We ran r2SCAN meta-GGA on a neutral Si-site vacancy in NbRh$_{5}$Si (P4/mmm, tetragonal) (28-atom supercell, elemental reference states) and found that its ΔE$_{f}$ is 4.68 eV.

We ran r2SCAN meta-GGA on a neutral N-site vacancy (site 3 of 6) in Sc$_{4}$In$_{3}$AlN$_{8}$ (Pmm2, orthorhombic) (supercell of 32 atoms) and found that its theoretical energy separation between the highest filled and lowest empty states is 0.000 eV.

We ran HSE06 hybrid DFT on a (010)-oriented surface of CuGeNO (Pmc2$_{1}$, orthorhombic) (slab thickness = 13.5 Å) and found that its EA is 4.17 eV.

When SnS$_{2}$ (Fm$\bar{3}$m, cubic) is calculated with DFT-LDA, the theoretical E$_{gap}$ is 0.00 eV. In the lab, SnS2 (P-3m1) shows a band gap of 2.28 eV (single crystal, 300 K, indirect, XPS and IPES).

We ran r²SCAN+rVV10 on GaAl4P2As3 (I-4m2) (remark: doubtful: it includes the strain energy of another functional's geometry) and found that its formation energy per atom is -0.61 eV per atom.

When a (010)-oriented surface of Ba$_{2}$TiS$_{3}$Se (Immm, orthorhombic) (slab thickness = 12.2 Å) is calculated with r2SCAN meta-GGA, the ionization energy is 4.54 eV.

When AgInSiSe$_{4}$ (I$\bar{4}$, tetragonal) is calculated with r2SCAN meta-GGA, the formation energy per atom is -0.54 eV per atom.

When Sc$_{6}$HfZrO$_{2}$ (Cm, monoclinic) is calculated with DFT (PBEsol), the mean density of states in a window of roughly ±0.4 eV centred on E$_{F}$ is 1.045 states/eV per atom, the Voigt–Reuss–Hill shear modulus is 51.00 GPa, the Hill-averaged Young's modulus is 129.3 GPa, the max. Γ phonon freq. (computed cell) is 472.7 1/cm, the mixing energy relative to Sc$_{3}$ZrO and Sc$_{3}$HfO in the Cm structure is -0.711 meV per atom and the ν$_{H}$ is 0.267.

When Mn substituting for Se in trigonal Se (P3121) (5.56% Mn) is calculated with GAM (remark: doubtful: the moment doesn't fit the electron count, so bands are partly filled on this k-mesh), the net magnetic moment of the simulation cell (spin only) is 3.107 μB and the largest on-site spin moment is 3.738 μB.

When a (110)-oriented surface of Ti$_{2}$Ru$_{3}$Ni$_{2}$Al$_{3}$ (P4mm, tetragonal) (slab thickness = 8.5 Å) is calculated with HSE06 hybrid DFT (remark: doubtful: it includes the strain energy of another functional's geometry), the surface energy is 2.36 J m⁻².

We ran rVV10 on a two-dimensional structure of aluminum chloride (AlCl₃) (R3̄) (number of layers: 1) and found that its cleaving energy is 0.24 J m⁻².

We ran HISS on NiMoO$_{4}$ (Cmcm, orthorhombic) and found that its magnetic moment per atom is 0.33 μB per atom.

We ran r2SCAN meta-GGA on Ti2TaFe (P4/mmm) and found that its mean density of states in a window of roughly ±0.2 eV centred on E$_{F}$ is 0.748 states/eV per atom and its mean carrier speed at the Fermi energy is 3.557 10⁵ m/s.

When a substitutional F impurity at the N site in LaRh$_{2}$Si$_{2}$N (I4/mmm, tetragonal) (substitution level 1/5) is calculated with r2SCAN meta-GGA, the a is 4.076 Å, the cell parameter along the c axis is 11.60 Å, the mean dopant–neighbour distance over the 2 closest atoms is 2.289 Å and the relative change in volume per atom is 1.245 %.

When Sr substituting for Y in CaYIn6 (P4/mmm) (1 in 4) is calculated with vdW-DF-cx, the mean density of states in a window of roughly ±0.4 eV centred on E$_{F}$ is 0.486 states/eV per atom.

We ran r2SCAN meta-GGA on a (100)-oriented surface of FrNa$_{2}$AsS$_{4}$ (I$\bar{4}$2m, tetragonal) (slab thickness = 14.4 Å) and found that its surface energy is 0.27 J m⁻².

We ran r²SCAN+D4 on the (100) surface of SrAu2SiSe4 (I222) (13.1 Å film) and found that its ionization energy is 5.64 eV.

When Y$_{2}$IrNi (P2$_{1}$/m, monoclinic) is calculated with r2SCAN meta-GGA, the atomic volume is 20.8 Å3/atom.

When SiSTe (P21/c) is calculated with vdW-DF-cx (remark: doubtful: it includes the strain energy of another functional's geometry), the formation energy per atom is -0.34 eV per atom.

We ran r2SCAN meta-GGA on Ti$_{3}$Se (I$\bar{4}$, tetragonal) and found that its a is 10.17 Å, its cell parameter along the c axis is 5.024 Å, its volumetric mass density is 5.692 g/cm3, its mean distance to the closest neighbouring atom is 2.569 Å and its minimum nearest-neighbour distance is 2.556 Å.

When a substitutional Fe impurity at the Ir site in L12 VIr$_{3}$ (16.7% Fe doping) is calculated with PBEsol+SOC, the mean density of states in a window of roughly ±0.4 eV centred on E$_{F}$ is 0.812 states/eV per atom, the net magnetic moment of the simulation cell (spin only) is 1.139 μB, the largest on-site spin moment is 1.580 μB and the highest atom-resolved orbital moment m$_{L}$ in absolute value is 0.060 μB.

We ran r2SCAN meta-GGA on a substitutional Cl impurity at the N site (site 2 of 2) in Nb$_{4}$Cr$_{4}$CN$_{3}$ (Amm2, orthorhombic) (substitution level 1/6) and found that its substitution energy is 4.62 eV.

We ran HSE06 hybrid DFT on the (110) surface of Sc2NiAl (P4/mmm) (9.1 Å film) and found that its electron work function is 3.71 eV.

When the (100) surface of Ca2Pb (Pnma) (7.4 Å film) is calculated with DFT (PBEsol), the EA is 2.74 eV.

When a (100)-oriented surface of ZrGa$_{2}$Al (I$\bar{4}$m2, tetragonal) (slab thickness = 3.9 Å) is calculated with DFT (PBEsol), the electron work function is 4.16 eV.

When a neutral Al-on-In antisite defect in Zr$_{2}$Pd$_{2}$Ag$_{2}$InAl (P$\bar{4}$m2, tetragonal) (supercell of 32 atoms) is calculated with DFT (PBEsol), the mean density of states in a window of roughly ±0.4 eV centred on E$_{F}$ is 0.427 states/eV per atom.

We ran HSE06 hybrid DFT on neutral interstitial Cu in Sr$_{3}$Rh$_{2}$Cu (R$\bar{3}$c, rhombohedral) (24-atom supercell, elemental reference states) (remark: doubtful: it includes the strain energy of another functional's geometry) and found that its ΔE$_{f}$ is 0.44 eV.

We ran TM on Ti3VC2Sb2 (P3m1) and found that its mean density of states in a window of roughly ±0.2 eV centred on E$_{F}$ is 0.503 states/eV per atom.

When Pb$_{2}$VO$_{2}$F$_{5}$ (P$\bar{1}$, triclinic) is calculated with HISS, the theoretical largest spacing between adjacent energy levels near the Fermi level is 4.716 eV and the theoretical energy separation between the highest filled and lowest empty states is 4.716 eV.

We ran r2SCAN meta-GGA on a neutral Co-on-Fe antisite defect (site 5 of 5) in Fe$_{7}$CoB$_{4}$ (Amm2, orthorhombic) (supercell of 36 atoms) and found that its mean density of states in a window of roughly ±0.4 eV centred on E$_{F}$ is 0.499 states/eV per atom, its near-E$_{F}$ spin polarization is -48.65 %, its net magnetic moment of the simulation cell (spin only) is 51.88 μB and its largest on-site spin moment is 2.654 μB.

When Sn substituting for Si in Ti8Si2C3N3 (P-3m1) (16.7% Sn) is calculated with OFR2, the mean density of states in a window of roughly ±0.4 eV centred on E$_{F}$ is 0.339 states/eV per atom.

When RbInP (C2/m, monoclinic) is calculated with HSE06 hybrid DFT, the minimum nearest-neighbour distance is 2.637 Å.